With r²SCAN+U, we obtain for V3Tc2F15 (Cc) a calculated Eg of 0.22 eV.
With r²SCAN, we obtain for Gd₂IrGe (Amm2, orthorhombic) a volume of 22.7 Å³ per atom.
With r²SCAN, we obtain for Tl₃VO₄ (thallium(I) orthovanadate) (Pmn2₁, orthorhombic) a formation energy of -1.68 eV/atom.
Calculations on CaLaSi₄ (I-4m2, tetragonal) with r²SCAN yield a calculated density of 3.78 g/cm3, a decomposition energy ΔEd (compound minus competing phases) of -1 meV per atom, a cohesive energy Ec of 4.68 eV/atom and a density of states at the Fermi energy of 0.31 per eV per atom.
Calculations on Co₂CrAsO₆ (R3, rhombohedral) with r²SCAN+U yield a formation energy of -1.60 eV/atom.
With r²SCAN, we obtain for Na₂Mo₃O₁₀ (Fmm2, orthorhombic) a formation energy of -2.09 eV/atom.
With r²SCAN, we obtain for RbCrH₂O (R-3m, rhombohedral) a maximum local magnetic moment of 2.03 μB, a spontaneous magnetization of 0.00 T and an energy of the lowest non-ferromagnetic order relative to the ferromagnetic state of -354.1 meV per magnetic atom.
With r²SCAN+rVV10, we obtain for NH₄FeSe₂ (C2/m, monoclinic) a formation energy of -0.41 eV/atom.
With r²SCAN, we obtain for P2-sodium cobalt oxide a volume of 9.3 Å³ per atom.
Calculations on SrCdSb₂ (P2₁/m, monoclinic) with r²SCAN+rVV10 yield a volume of 29.6 Å³ per atom.
Calculations on CsLuHfO₄ (P-1, triclinic) with r²SCAN yield a calculated density of 6.89 g/cm3, a decomposition energy ΔEd (compound minus competing phases) of 28 meV per atom and a cohesive energy Ec of 6.58 eV/atom.
Calculations on NbNi2Zn (Fm-3m) with r²SCAN yield a magnetization M of 0.00 μB/atom.